- Li3PS4 (space group I-42m): r2SCAN meta-GGA mean atomic volume 19.4 Å³ per atom
- B2 YMg: CHGNet 0.3.0 (machine-learned potential) GH 8.92 GPa, isotropic Young's modulus in the Voigt–Reuss–Hill (VRH) scheme 25.18 GPa, C11 51.53 GPa, C12 45.09 GPa, C44 17.13 GPa, VRH Poisson's ratio 0.411; vs measured: shear modulus = 26.8 GPa (Voigt average from measured stiffnesses), C11 = 53.3 GPa, C12 = 36.4 GPa, C44 = 39 GPa